Calculations on a Ga atom (bonded to 5 O; 2.50 Å from the defect) at an O vacancy holding two H (charge +2; as one H on metal and a hydroxyl; the missing O was bonded to 2 In and 1 Ga; nearest metals Ga at 1.8 Å, In at 2.1 Å, In at 3.0 Å, Ga at 3.7 Å and Ga at 3.7 Å) in amorphous InGaZnO4 with HSE06 on r²SCAN geometries (remark: such values missed their lab check; a learned potential made the glass) yield a quadrupole coupling C_Q of ⁷¹Ga of -3.4 MHz.